r²SCAN+rVV10 predicts that monoclinic SbNH3F6 [C2/c] has a computed direct band gap with SOC of 6.01 eV. r2SCAN meta-GGA predicts that monoclinic AuAgSr2O4 [C2/m] has a computed direct band gap with SOC of 1.86 eV. r2SCAN meta-GGA predicts that Sr3PoO6 [P21/c] has a computed direct band gap with SOC of 2.69 eV. r2SCAN meta-GGA predicts that orthorhombic RbTa3O12Te2 [Pbcm] has a computed direct band gap with SOC of 3.48 eV. r²SCAN+rVV10 gives TeI3Br [Pmn21] a computed direct band gap with SOC of 1.32 eV. r²SCAN+rVV10 predicts that triclinic ScIBr3 [P-1] has a computed direct band gap with SOC of 1.23 eV. r2SCAN meta-GGA predicts that orthorhombic WCs2O4 [Pnma] has a computed direct band gap with SOC of 5.53 eV. r²SCAN+rVV10 predicts that monoclinic Pb2Cs2SeS2 [C2/m] has a computed direct band gap with SOC of 0.98 eV.